Computed values

## Ta₂N (P3̄1m, No. 162), B trapped at a vacancy of N, the lowest of the inequivalent N sites, B coordinated by 6 Ta, vacancy formation included, B referenced to α-rhombohedral B, removed N to the pure element
RPBE on rescaled r2SCAN geometries results
remark: not checked against measurements
solution energy without ZPE correction: 0.71 eV

## Ti₂AlN (P6₃/mmc, No. 194), Cd_N
PBEsol on r2SCAN geometries results
remark: not checked against measurements
solution energy of Cd relative to bulk Cd and N₂: 10.61 eV

## an extra Ga atom in amorphous Ni55W45, relaxed from the largest voids, mean over sites
RPBE on r2SCAN geometries results
remark: not checked against measurements; a learned potential made the glass
E_sol (ref. bulk Ga): -0.23 eV

## RhSi (Pnma), interstitial Zn
r2SCAN results
remark: not checked against measurements
dissolution energy of Zn, referenced to bulk Zn: 2.47 eV

## single interstitial Rh atom in a-Si₂N₂O, q = +1, midgap Fermi level, mean over the most stable site in each supercell
HSE06 on r2SCAN geometries results
remark: not checked against measurements; a learned potential made the glass; the guest binds to a flaw of the glass in some cells
solution energy relative to an isolated Rh atom: -1.92 eV

## Ta₄N₃ (I4/mmm, No. 139), Be_Ta, rocksalt superstructure with ordered vacancies, minimum over the inequivalent sites
PBEsol on r2SCAN geometries results
remark: not checked against measurements
heat of solution of beryllium (references: bulk Be and bulk Ta): 1.51 eV

## IrSi (Pnma, No. 62), Br trapped at a vacancy of Si, Br coordination: 6 Ir + 4 Si, incl. E_f of the Si vacancy, μ_Br from Br₂(g), μ_Si from elemental Si
RPBE on rescaled r2SCAN geometries results
remark: not checked against measurements
solution energy without ZPE correction: 4.19 eV
heat of solution with the ZPE correction calculated in r2SCAN: 4.21 eV

## an extra Ni atom in borophosphosilicate glass with three B and two P to 14 Si, charge +1, Fermi level at mid-gap, mean over cells' lowest sites
HSE06 on r2SCAN geometries results
remark: not checked against measurements; the glass is a bond-switching model
solution energy relative to an isolated Ni atom: -2.92 eV

## Ni₂Al₃ (P3̄m1, No. 164), N trapped at a vacancy of Al, N at V_Al, lowest-energy of the inequivalent Al sites, CN = 4 Al, one Ni shifted from its own sublattice to an Al site, E_f of V_Al included, μ_N from N₂ gas, μ_Al from pure Al
PBEsol on rescaled r2SCAN geometries results
remark: not checked against measurements
solution energy without ZPE correction: 2.69 eV
heat of solution with the ZPE correction calculated in r2SCAN: 2.70 eV

## MoSi₂ (I4/mmm, No. 139), vanadium interstitial
r2SCAN results
remark: not checked against measurements; may not be converged with the cell's size
dissolution energy of V, referenced to bulk V: 5.89 eV

## TiC (Fm3̄m, No. 225), Na_Ti, rich limits from the elemental reference phases or the onset of spontaneous vacancy formation, neglecting secondary compound phases
RPBE on r2SCAN geometries results
remark: not checked against measurements
solution energy of Na under Ti-rich conditions, relative to bulk Na: 6.36 eV
solution energy of Na under C-rich conditions, relative to bulk Na: 5.86 eV

## ScAl (Pm3̄m, No. 221), Ni_Sc
PBEsol on r2SCAN geometries results
remark: not checked against measurements; may not be converged with the cell's size
heat of solution of nickel (references: bulk Ni and bulk Sc): 0.36 eV